Calculated properties

## the reaction Si2H6* → SiH3SiH2* + H* on Ru(10-15) precovered with 5.9 Si per nm², 1.35 nm² cell
RPBE//rev-vdW-DF2 results
remark: an adsorbate has partly split
ETS − E(separately adsorbed products): 1.00 eV

## SiH3SiHSiH3–H bond-breaking step Si3H8* → SiH3SiHSiH3* + H* on Ni-terminated δ-Ni2Si(100) (b < a < c) with 13.4 Si nm⁻² preadsorbed, 1.05 nm² cell
RPBE//rev-vdW-DF2 results
remark: the surface itself rearranges
ETS − E(separately adsorbed products): 2.01 eV

## decomposition of surface-bound CO2 to surface-bound CO and O on Ir(211) already carrying 5.5 O adatoms per nm², 1.09 nm² cell
RPBE//rev-vdW-DF2 results
ETS − E(separately adsorbed products): 1.39 eV
ETS − E(gas-phase reactant): 1.51 eV

## the reaction SiH3Cl* → SiH3* + Cl* on Si-terminated tetragonal MoSi2(112) precovered with 16.9 F per nm², 1.24 nm² cell
optB88-vdW//rev-vdW-DF2 results
remark: the same calculation in rev-vdW-DF2 missed its lab check on clean surfaces' barriers; the surface itself rearranges; the layer rearranges into a higher form than its reference, and a lower one may exist; the layer has a lower arrangement that the search missed; may include a further rebuilding of the surface
ETS − E(separately adsorbed products): 1.65 eV